compound	symmetry	system	functional	remark	result
adsorbed CH3 on RhAl(110) (mixed Al/Rh termination, C precoverage 8.9 nm⁻²)	-	in-plane cell area 1.01 nm²	optB88-vdW//rev-vdW-DF2	the same calculation in rev-vdW-DF2 missed its lab check on clean surfaces; the surface itself rearranges; the layer rearranges into a lower form than its reference; the layer has a lower arrangement that the search missed; may include a further rebuilding of the surface; the layer is metastable	adsorption energy (negative if bound) -2.85 eV
amorphous indium gallium zinc oxide with an atomic ratio of In:Ga:Zn = 10:1:1	-	O atom (of a hydroxyl; neighbours In at 2.20 Å (which has 4 O), Zn at 2.30 Å (5 O), In at 2.37 Å (6 O); H at 0.976 Å; 0.98 Å from the defect) at interstitial H (charge -1; as a hydroxyl; nearest metals Ga at 2.7 Å, Zn at 2.7 Å, In at 2.8 Å, In at 3.0 Å and In at 3.2 Å)	HSE06 on r2SCAN geometries	such values missed their lab check; a learned potential made the glass; it may ionize in a larger cell; metals trap two of the electrons, and in HSE06 such forms are almost never as stable as charge +1; includes a lasting rearrangement of the glass	quadrupole coupling C_Q of ¹⁷O -5.94 MHz; field-gradient asymmetry η 0.46
silicon carbide	F-43m, no. 216	V substituting for Si at an undissociated screw dislocation, Burgers vector 1/2⟨110⟩, line along ⟨110⟩, core structure: glide set, reconstructed with a double period, one defect per 12.3 Å of line	r2SCAN meta-GGA	-	distance from V to its nearest atom (in the bulk, charge +1) 1.92 Å; Löwdin charge of V (in the bulk, charge +1) 1.18 e
otherwise H-covered diamond(111)	-	reaction H(g) + CH3* → CH4(g) (abstraction by a radical) at a surface C atom, a neighbouring C bears H, 0.88 nm² cell	RPBE//r2SCAN+rVV10	not checked against measurements	adsorption energy before reaction (negative if bound) 0.02 eV; reaction energy (from the separated reactants to the separated products) -1.78 eV; reaction energy (from the separated reactants to the adsorbed products, before desorption) -1.70 eV; desorption energy of the gaseous product -0.08 eV